Simulation summary

With r²SCAN, we obtain for Fe8P in R-3 a density of 7.64 g/cm³, an energy above competing phases of 24 meV/atom, a cohesive energy of 4.62 eV/atom and a states at Fermi level of 0.57 per eV per atom.

Calculations on MnRhZn in I4mm with r²SCAN yield a density of 8.90 g/cm³, a cohesive energy of 3.78 eV/atom and a states at Fermi level of 0.361 per eV per atom.

With r²SCAN+rVV10, we obtain for Ba5Br2O9Ru2 in P6_3/mmc a density of 5.13 g/cm³, an energy above competing phases of 58 meV/atom and a cohesive energy of 5.29 eV/atom.

Calculations on Hf4Lu3Nb3O20 in P-1 with GGA-PBEsol yield a density of 8.91 g/cm³.